{"formula": "4H-SiC (P63mc) with a substitutional Ti concentration of 3.0×10²¹/cm³ (6.25% of C lattice sites)", "case": "ordered neutral k-site dopants, 4 Si neighbors, undoped-host lattice (r2SCAN), site sym. m, w/o SOC", "xc": "LAK on r2SCAN geometries", "remark": "not checked against measurements; the structure may be peculiar to so small a cell", "calculated mean energy of the fourth-lowest impurity band in the gap (above the valence band edge) [eV]": 3.20, "calculated bottom of the fourth-lowest impurity band in the gap (above the valence band edge) [eV]": 3.01, "calculated top of the fourth-lowest impurity band in the gap (above the valence band edge) [eV]": 3.47, "filling of the fourth-lowest impurity band in the gap [%]": 0.0, "share on Ti of the fourth-lowest impurity band in the gap [%]": 51, "share on Ti's neighbors of the fourth-lowest impurity band in the gap [%]": 15}